Q: What does r2SCAN+rVV10 give for a freestanding (111)-oriented HfO2 thin film 5 cation layers thick, cut from the ferroelectric orthorhombic Pca2_1 phase (polarization along c, 1 NH2⁻ adsorbed on the positive surface and 1 H⁺ on the negative surface per 45 Å² cell) (remark: not checked against measurements; sensitive to the arrangement of H)?
A: The vacuum level difference between the polar faces (positive minus negative) is 0.15 eV and the change in ionization potential relative to the bare film (from the bulk VBM, averaged over both surfaces) is -0.81 eV.

Q: What does HSE06 ΔSCF on r2SCAN geometries give for a nearest-neighbor C_Al–F_O pair in α-aluminium oxide (charge +2, atom: O with 1 C at 1.31 Å and 1 Al at 2.03 Å, 1.3 Å from the defect) (remark: such values missed their lab check)?
A: The ΔE_B(O 1s) relative to the perfect crystal is 3.24 eV.

Q: What does rev-vdW-DF2 on r2SCAN+rVV10 geometries give for Au single atom + V_Te(top) in free-standing 1H-MoTe2 monolayer (remark: not checked against measurements; from below, a trap on the path costs more to leave)?
A: The crossing barrier from the upper face to the lower face, with the landed adatom as initial state is 3.74 eV and the energy barrier for penetration through the sheet from below, measured from the landing site is 1.48 eV.

Q: What does PBE0-D3(BJ)/SMD//B3LYP-D4 with no outer waters give for the aqueous half-reaction [Fe(OH)3(H2O)3] + H⁺ + e⁻ ⇌ [Fe(OH)2(H2O)3] + H2O (remark: the same calculation in ωB97M-V/SMD missed its lab check; the method's mean absolute error on like measurements is 0.38 V)?
A: The standard reduction potential vs. SHE is 0.66 V.

Task: estimate the HSE06-D3(BJ)//r2SCAN+rVV10 result for a neutral As atom on Si's site in clean Si(001)-(2×1) (in-plane supercell area 2.36 nm²) (remark: r2SCAN+rVV10 missed its lab check; its electronic state is in doubt).
Answer: segregation energy from the ninth to the sixth atomic layer, negative if favourable -0.13 eV

Q: What does RPBE on rescaled r2SCAN geometries give for a freestanding 1.18-nm-thick (111)-oriented thin film of cubic scandium trialuminide (Pm-3m, #221) (5 atomic layers thick, top surface covered by an ordered fluorine overlayer at 3.5 atoms nm⁻², T = 300 K, current ∥ [10-1]) (remark: not checked against measurements)?
A: The width-normalized ballistic conductance at ΔE_F = -0.2 eV is 5.51 G₀/nm, the width-normalized ballistic conductance at ΔE_F = -0.1 eV is 4.34 G₀/nm, the width-normalized ballistic conductance at ΔE_F = +0.1 eV is 4.22 G₀/nm and the width-normalized ballistic conductance at ΔE_F = +0.2 eV is 4.58 G₀/nm.

Task: estimate the r2SCAN+rVV10 result for Sb substituting for Mo in free-standing monolayer 2H-MoTe2 (remark: a lower bound, as the guest's own compounds aren't counted; not checked against measurements).
Answer: formation enthalpy of the neutral defect in the Mo-rich limit, with the Sb chemical potential set by solid Sb 3.45 eV and formation enthalpy of the neutral defect in the Te-rich limit, with the Sb chemical potential set by solid Sb 2.79 eV

Q: What does r²SCAN give for an O atom (bonded to 2 In and 1 Ga; to 3 In and 1 Zn without the defect; 1.88 Å from the defect) at interstitial H (charge -1; as a hydroxyl; nearest metals In at 2.5 Å, In at 2.6 Å, In at 2.6 Å, In at 2.7 Å and Zn at 3.4 Å) in amorphous 5:1:3 indium-gallium-zinc oxide (remark: not checked against measurements; a learned potential made the glass; it may ionize in a larger cell; metals trap two of the electrons, and in HSE06 such forms are almost never as stable as charge +1; includes a lasting rearrangement of the glass; without the cell's charged background, about 0.2 eV higher per unit of positive charge; with the core hole its sign may differ)?
A: The ΔE_B(O 1s, initial state) with respect to the pristine-film O average is -0.07 eV and the O 1s binding energy shift without final-state effects, relative to the same atom in the absence of the defect is 0.31 eV.

Task: estimate the r2SCAN+rVV10 result for NF3 adsorbed on Si(100)-(2×1), with one Cl on each dimer atom (coverage 0.85 per nm², intact) (remark: at best metastable, as a reacted form is lower in r2SCAN+rVV10).
Answer: net Bader charge of the adsorbate -0.01 e and E_vac(after adsorption) − E_vac(before adsorption) 0.08 eV

Q: What does PBE0-D3(BJ)//ωB97X-D3(BJ) give for the gas-phase reaction e + CFBr2I → CFBr2 + I⁺ + 2e?
A: The thermochemical reaction threshold ΔE(0 K) is 12.15 eV.

Task: estimate the B2GP-PLYP-D3(BJ)//ωB97X-D3(BJ) result for the dissociative attachment process e + SnH3Br → H + SnH2Br⁻ in the gas phase (remark: not checked against measurements).
Answer: thermochemical reaction threshold ΔE(0 K) 0.45 eV

Q: What does r²SCAN give for a nearest-neighbor Sn_Si–V_O pair in α-quartz silicon dioxide (P3221, #154) (spin state with total moment 0 μB for defect charge +2 and 1 μB for defect charge +1) (remark: it has rearranged away from the named sites; one charge is never the lowest (negative U); an unsure charge correction; such energies were too low in their lab check)?
A: The vertical photoluminescence energy for electron capture at charge +2 is 2.54 eV and the vertical absorption energy for exciting a valence band electron to the defect at charge +2 is 4.07 eV.

Q: What does scalar-relativistic MP2 give for the Rb–Mo pair (neutral atoms, isolated) (lowest electronic state found, relative to the separated-atom limit) (remark: not checked against measurements)?
A: The two-body interaction energy at 1 Å separation is 198.9 eV, the two-body interaction energy at 1.1 Å separation is 129.7 eV, the two-body interaction energy at 1.2 Å separation is 85.52 eV, the two-body interaction energy at 1.3 Å separation is 56.94 eV, the two-body interaction energy at 1.4 Å separation is 38.16 eV and the two-body interaction energy at 1.5 Å separation is 25.74 eV.

Task: estimate the HISS result for the Pt_Si defect in zinc-blende SiGe (F-43m, #216) (alloy with ordered site occupancy, spin-only moment 1 μ_B at charge state +1, 2 μ_B at charge state 0) (remark: the same atoms are lower as another defect; the spin is unsure; such values missed their lab check).
Answer: vertical photoluminescence energy for electron capture at charge +1 0.81 eV, optical ionization energy (vertical) for electron detrapping from charge 0 1.07 eV, vertical transition energy for radiative hole capture, initial charge state 0 0.28 eV and vertical absorption energy for exciting a valence band electron to the defect at charge +1 0.54 eV

Task: estimate the RPBE result for V_La on LaSi2(001) (ThSi2 prototype, Si termination) (ideal surface with the energetically preferred termination) (remark: not checked against measurements; its lowest form is 2 × Si vacancy plus Si on La's site plus Si adatom; this ideal face wouldn't be stable in equilibrium).
Answer: effective formation energy for the stoichiometric composition of the bulk at 300 °C, relative to that bulk -0.77 eV

Task: estimate the r2SCAN + Landauer transport result for F at the 52.2° Σ75 (3 -4 0)/(2 -11 10) asymmetric GB in bcc Mo (energetically lowest configuration sampled, 2.69 solute atoms per square nanometre) (remark: this method missed its lab check on pure metals' clean boundaries; the solute changed the boundary's structure; a lower structure may exist).
Answer: solute-induced increase in specific grain boundary resistance 0.144 fΩ m², areal resistance 1.09 fΩ m², ⟨R⟩ for electrons impinging from the (3 -4 0) grain 56.5 %, ⟨R⟩ for electrons impinging from the (2 -11 10) grain 55.8 % and Landauer conductance per unit area 0.5160 ×10¹⁵ S/m²

Q: What does HSE06-D3(BJ)//r2SCAN+rVV10 give for the reaction Zn* + 2 F* + 2 Hacac(g) → Zn vacancy + Zn(acac)2(g) + 2 HF(g) at a top Zn atom (originally bonded to 5 F) on ZnF2(110) (1.65 nm² slab cell) (remark: r2SCAN+rVV10 missed its lab check on which materials etch)?
A: The overall reaction energy, normalised to the number of atoms removed is 2.49 eV.

Q: What does r2SCAN+rVV10 give for the ligand transfer F* + HCl → Cl* + HF, which hands Cl to the added Hf atom (originally bonded to 6 F) on HfF4(100) plus one HfF4 unit (1.52 nm² slab cell) (remark: not checked against measurements)?
A: The adsorption energy of the unreacted molecule (negative = exothermic) is -0.61 eV, the ΔE (separated reactants → separated products) is 0.26 eV, the energy of reaction from the isolated reactants to the adsorbed products, without desorption is -0.33 eV and the desorption energy (E_des) of the gas-phase product is 0.59 eV.

Task: estimate the rev-vdW-DF2//r2SCAN+rVV10 result for the reaction Ga* + 3 F* + N2H4(g) → Ga vacancy + GaF3(N2H4)(g) at a top Ga atom (originally bonded to 3 F and 2 O) on fluorinated beta-Ga2O3(010), 11.6 F/nm² (1.37 nm² slab cell) (remark: not checked against measurements; the surface is metastable, as it has a lower form).
Answer: overall reaction energy, normalised to the number of atoms removed 2.39 eV

Q: What does RPBE//rev-vdW-DF2 give for the reaction SiH2OH* → SiH2* + OH* on Si-terminated tetragonal MoSi2(112) (remark: not checked against measurements)?
A: The ΔE_rxn (species adsorbed separately) is -0.48 eV.

Q: What does HSE06 on r2SCAN geometries give for a Zn atom (bonded to 5 O at 1.94 to 2.29 Å) in amorphous 3:1:2 indium-gallium-zinc oxide (quenched structure 2, no defects) (remark: such values missed their lab check; a learned potential made the glass)?
A: The ⁶⁷Zn quadrupole coupling C_Q (eQV_zz/h) is 26.6 MHz.

Q: What does ωB97M-V/SMD//B3LYP-D4 with 12 explicit outer waters give for the anation of [In(H2O)6]³⁺ by C2H3N4⁻ in aqueous medium to yield [In(C2H4N4)(OH)(H2O)4]²⁺ and H2O (ligand, in any protonation state: 3-amino-1,2,4-triazole) (remark: this method missed its lab check; the method's mean absolute error on like measurements is 1.8 log units)?
A: The log₁₀ K_bind (25 °C) is 12.0 and the ΔG°_rxn(25 °C) is -68.4 kJ/mol.

Task: estimate the PBEsol + non-self-consistent spin-orbit coupling on rescaled r2SCAN geometries result for a freestanding 4.93-nm-thick (0001)-oriented thin film of hexagonal molybdenum phosphide (P-6m2, #187) (31-layer slab, Mo-terminated on both sides).
Answer: DOS at E_F 0.461 states/(eV atom)

Q: What does r2SCAN ΔSCF on r2SCAN+rVV10 geometries give for an O atom (bonded to H and C, and to 2 Ta of the surface) of intact adsorbed MeOH on bare Ta(110) surface (adsorbed at an areal density of 0.81/nm²) (remark: at best metastable, as a reacted form is lower)?
A: The Fermi-referenced O 1s XPS binding energy calibrated to a single measured peak is 533.81 eV.

Task: estimate the HSE06 on r2SCAN geometries result for an O atom (bonded to 2 In, 1 Ga and 1 Zn at 1.90 to 2.53 Å) in amorphous 4:2:3 indium-gallium-zinc oxide (quenched structure 3, no defects) (remark: such values missed their lab check; a learned potential made the glass).
Answer: ¹⁷O quadrupolar coupling constant C_Q 3.31 MHz

Task: estimate the optB88-vdW//rev-vdW-DF2 result for the reaction Ru(chd)* → Ru* + chd* on Al-terminated RuAl(100) precovered with 9.3 Al per nm² (1.07 nm² cell, chd: 1,3-cyclohexadiene) (remark: this method puts whole depositions too far uphill).
Answer: ΔE_rxn (species adsorbed separately) 0.71 eV

Task: estimate the r2SCAN+rVV10 result for a shorted capacitor of (0001)-oriented wurtzite-type AlN with (001)-oriented, SrO-terminated SrMoO3 electrodes (8 cation planes thick, cubic perovskite SrMoO3 strained to fit the film, single domain) (remark: not checked against measurements; an electrode reconstructed; an interface reacted).
Answer: out-of-plane zero-field polarization of the structure at the film center, relative to the layered hexagonal phase 123.4 μC/cm2 and mid-film ε_⊥ (vs. bulk clamped to the film's in-plane lattice) -1.0 %

Q: What does LAK on r2SCAN geometries give for an In atom (bonded to 6 O at 2.05 to 2.28 Å) in amorphous InGaZnO4 (defect-free, quenched sample 6) (remark: such values missed their lab check, which had only other elements; a learned potential made the glass)?
A: The nuclear quadrupole interaction constant C_Q(¹¹⁵In) is 200 MHz.

Q: What does GGA-PBEsol give for L12 lanthanum tristannide (remark: not checked against measurements; the lattice has imaginary phonons at 295 K in one or more functionals)?
A: The specific Sharvin conductance, (001) plane is 0.815 ×10¹⁵ S/m², the specific Sharvin conductance, (110) plane is 0.797 ×10¹⁵ S/m², the specific Sharvin conductance, (111) plane is 0.794 ×10¹⁵ S/m² and the direction-averaged specific Sharvin conductance is 0.807 ×10¹⁵ S/m².

Q: What does LDA give for polar orthorhombic (Pca21) Hf0.5Zr0.5O2 with Ti on 9.38% of the cation sites (stress-free, one quasi-random Zr15Hf14Ti3O64 cell, uniform polarization reversal with the polar and spacer layers swapping roles) (remark: not checked against measurements)?
A: The energy difference between the reversed and initial states at fixed dopant positions is 0.3 meV per formula unit and the spontaneous polarisation along c, taken as half the switched charge is 56.5 μC/cm2.

Q: What does r2SCAN-D4//PBE0-D3(BJ) give for the gas-phase reaction HiPr-amd → CH3CH(CH3)NC(CH3)NC(CH3)CH3 + H2 (HiPr-amd: N,N'-diisopropylacetamidine) (remark: not checked against measurements)?
A: The reaction enthalpy Δ_rH at T = 298 K is 98.9 kJ/mol.

Q: What does r2SCAN + Landauer transport give for Zn at the Σ5 (310)[001] symmetric tilt grain boundary in fcc Cu (substituting for Cu, 1.24 solute atoms per nm²) (remark: this method missed its lab check on pure metals' clean boundaries; may not be converged)?
A: The solute-induced increase in specific grain boundary resistance is -0.017 fΩ m², the areal resistance is 0.136 fΩ m², the average electron reflection coefficient is 13.5 % and the Landauer conductance per unit area is 0.9907 ×10¹⁵ S/m².